Calculated properties

* As dangling bond (backed by one Al, one Ga and one In) with added F near the interface of Al2O3 on As-terminated In0.5Ga0.5As(001), 1.1 Å inside the In0.5Ga0.5As from interface 1, where its top As-terminated (001) surface meets Al2O3: HSE06 (remark: one site in one model; the passivant doesn't stay bonded at the defect; the defect moves or rebonds away from this site; this method missed its lab check) isotropic As-75 hyperfine coupling of the atom with the most spin (charge state -1) 542.0 MHz